With r²SCAN, we obtain for tetragonal SmBi2O4Br in P4/mmm a nearest-neighbour Bi–O distance of 2.24 Å, a nearest-neighbour Sm–O distance of 2.43 Å and a nearest-neighbour Bi–Br distance of 3.50 Å. With r2SCAN+rVV10 and r2SCAN, we obtain for monoclinic Sn5O6 in P21/c a Fröhlich α (electrons) of 1.02, a stabilisation energy of the electron polaron of 62 meV, a m*_pol (electron) of 0.73 mₑ, a Fröhlich α (holes) of 1.12, a hole polaron stabilization energy of 68 meV and a m* (hole polaron) of 0.94 mₑ. Calculations on tetragonal Ba4YCuW2O12 in P4/mmm with r2SCAN+SOC (remark: The undoped crystal's own electrons and holes change the coefficient by 10 μV/K or more up to 10²⁰ per cm³ at 300 K, up to 10²¹ at 600 K and up to 10²¹ at 900 K, and the second set's often at heavier doping and lower temperature too. Those values, of which some even have their sign reversed, hang on the gap, and on giving electrons and holes the same relaxation time. r2SCAN usually makes a gap too narrow. HSE06 gives these bands a gap of 1.37 eV) yield an undoped electrical conductivity over relaxation time along the a axis at 300 K of 0.87 ×10¹⁸ per Ω m s, an undoped electrical conductivity over relaxation time along the a axis at 600 K of 5.4 ×10¹⁸ per Ω m s, an undoped electrical conductivity over relaxation time along the a axis at 900 K of 11 ×10¹⁸ per Ω m s, an intrinsic σ/τ along c at 300 K of 0.030 ×10¹⁸ per Ω m s, an intrinsic σ/τ along c at 600 K of 0.42 ×10¹⁸ per Ω m s and an intrinsic σ/τ along c at 900 K of 1.1 ×10¹⁸ per Ω m s. Calculations on mobile holes (h⁺) in monoclinic Sn3SeS3 in P21/m with HSE06+SOC yield a (PF/τ)_max (300 K) of 5.3 ×10¹⁰ W/(m K² s), a (PF/τ)_max (600 K) of 9.1 ×10¹⁰ W/(m K² s) and a (PF/τ)_max (900 K) of 11 ×10¹⁰ W/(m K² s).